Within RPBE//rev-vdW-DF2, the reaction SiCl4* → SiCl3* + Cl* on Si-terminated C54-TiSi2(111) precovered with 3.3 (Cp) per nm² (1.82 nm² cell) is found to have an energy of the transition state relative to the gas-phase reactant of 2.28 eV.
an O vacancy near the interface of HfO2 on GaN(0001) (1.9 Å into the amorphous HfO2 from interface 2, the N face, (000-1), of GaN against HfO2, at a site bonded to 2 Hf) was studied in TASK (remark: one site in one model; the same calculation in HSE06 missed its lab check), where its effective correlation energy U (charge 0) equals -0.26 eV and its effective correlation energy U (charge -1) equals 0.47 eV.
The reaction Se-Se + H2S → Se-SH + H-Se of one molecule with one Se-Se bond in amorphous GeSe2 (at one 2.36 Å bond picked as typical, with the attacked Se bonded to 1 Ge and 1 Se, and the leaving Se to 1 Se and 1 Ge at an angle of 101° to the bond) was studied in PBE0-D3(BJ) on r2SCAN+rVV10 geometries (remark: the same calculation in r2SCAN+rVV10 missed its lab check on reaction energies; a learned potential made the glass), where its reaction energy (from the free gas and the empty glass, negative if favourable) equals 0.11 eV.
Within transition-state theory on PBEsol, a single adatom of Zr at a step of type A (square microfacet) on Ru(0001) (remark: the same calculation in r2SCAN+rVV10 missed its lab check on barriers) is found to have a rate per path of hopping along the step's foot (25 °C) of 690 s⁻¹, a rate per path of hopping along the step's foot (100 °C) of 59000 s⁻¹, a rate per path of hopping along the step's foot (250 °C) of 9.4e+06 s⁻¹ and a rate per path of hopping along the step's foot (400 °C) of 1.6e+08 s⁻¹.
polar o-Hf0.5Zr0.5O2 with 12.5% of the cations replaced by Gd and 3.12% of the O sites left vacant as compensation (clamped to the polar phase's (001) plane at -2% biaxial strain, in its own lowest orientation, one quasi-random Hf14Zr14Gd4O62 cell) was studied in r2SCAN+rVV10 (remark: not checked against measurements), where its energy relative to the polar Pca21 film equals -24.4 meV per formula unit.
Within r2SCAN meta-GGA, B_Zr in a-Ru50Zr50 (mean over sites) (remark: this method missed its lab check; a learned potential made the glass; some hops differ from the host atom's; only 1 site gave a value; sites were chosen for an easy hop of the host's atom) is found to have an activation energy of the vacancy hop relative to Zr's own (barrier difference less binding) of 0.52 eV.
Bismuth incorporated on the hafnium sublattice (BiHf) in monoclinic HfO2 [P2_1/c, no. 14] (charge 0, spin 1/2, about C1 symmetry, nucleus: O with 2 Hf at 2.06 to 2.07 Å and 1 Bi at 2.19 Å, 2.19 Å from the atom with the most spin) was studied in r2SCAN on HSE06 geometries (remark: this charge is never the stable one; in a test radical the isotropic part was over 25% off the all-electron value), where its isotropic ¹⁷O hyperfine coupling a equals -18.7 MHz and its axial ¹⁷O hyperfine coupling b (A∥ = a + 2b) equals -13.2 MHz.
Within LAK on r2SCAN geometries, a Ga atom (neighbours O at 1.85, 1.85 and 1.85 Å; nearest metal Ga at 2.78 Å; 1.99 Å from the defect) with the most spin in its sphere at an O vacancy (charge +1; the missing O was bonded to 3 Ga; nearest metals Ga at 1.9 Å, Ga at 2.0 Å, Ga at 2.4 Å, Ga at 2.9 Å and In at 3.7 Å) in amorphous oxide of In and Ga in the atomic ratio 1:5 (remark: a learned potential made the glass; this form is never the stable one in HSE06) is found to have a net s spin on the atom (in its PAW sphere) of 0.067 electrons, a net p spin on the atom (in its PAW sphere) of 0.081 electrons and a net d spin on the atom (in its PAW sphere) of 0.007 electrons.
Zn_5/4H-SiC(0001) with each topmost Si atom capped by one H (unreacted with the surface) was studied in DFT (PBEsol) (remark: the same calculation in r2SCAN+rVV10 missed its lab check; a larger cell may hold a lower, longer shape), where its energy of the heaped or upright form less the flat-lying form equals -0.30 eV.
Hydrogen in an interstitial position adjacent to the oxygen vacancy (H_{i}–V_{O}) in cubic Y2O3 (charge +1) was studied in r2SCAN meta-GGA (remark: such values missed their lab check; the H fills the vacancy), where its initial-state O 1s binding-energy shift from the perfect crystal (one atom 4.6 Å from the defect's centre) equals 0.41 eV.
N at interstitial positions of the Σ5 (210)[001] symmetric tilt grain boundary in fcc Cu (one N atom per 0.14 nm² of boundary, pulled along its normal at 0 K with the lateral lattice held, 30-site bicrystal 3.6 Å across at its narrowest with boundaries 12 Å apart) was studied in r2SCAN meta-GGA (remark: not checked against measurements), where its last normal stress before it first gives way equals 11.7 GPa.
An F atom (bonded to Mo; accepting an H bond from O; one of 4 alike) of intact adsorbed MoF6 on hydroxylated hexagonal La2O3(0001), with 10.0 OH per nm² (coverage 0.83 per nm²) was studied in PBEsol ΔSCF on r2SCAN+rVV10 geometries (remark: not checked against measurements; one of several forms of this termination; the surface is metastable, as it has a lower form; a bond of the surface opens; a little less sure, as it converged slowly), where its core-level F 1s binding-energy shift (relative to F bonded to Mo in gaseous MoF6) equals -4.54 eV.